Simulation summary

| Crystal | Case | Method | Remark | Result |
|---|---|---|---|---|
| a-SiO<sub>2</sub> (4.1 OH/nm²) | band of the O-H stretch of hydrogen-bonded OH bonded to Si (the 3rd highest in wavenumber of 3 such; one mode per cell) at the reacting site after the step O-H* + SiMe3(NEt2) → O-SiMe2(NEt2)* + CH4, cell area 1.5 nm² | r²SCAN+rVV10 | one small patch, and a learned potential made the glass; the product may have lower forms | average interatomic distance in the bonds that stretch 1.009 Å; Cartesian force constant of the bonded pair projected onto the bond axis 29.7 eV/Å²; length of the H···N hydrogen bond 1.75 Å |
| aminated monoclinic HfO<sub>2</sub>(001) with 3.8 bridging NH<sub>2</sub> and 3.8 bridging OH per nm² | band of the antisymmetric C-H stretch of CH3 bonded to Si (6 modes per cell) at the reacting site after the step N-H* + SiMe3(NMe2) → N-SiMe3* + HNMe2, cell area 1.1 nm² | r²SCAN+rVV10 | the product may have lower forms | average interatomic distance in the bonds that stretch 1.095 Å; Cartesian force constant of the bonded pair projected onto the bond axis 29.9 eV/Å² |